formula; space group; system; theory; total energy per atom referenced to zero strain [meV per atom]; longitudinal stress in uniaxial tension (+) or compression (−) [GPa]
cubic TiO₂; #227; -0.8% uniaxial strain along [001]; Buckingham (force field); 0.076; -0.118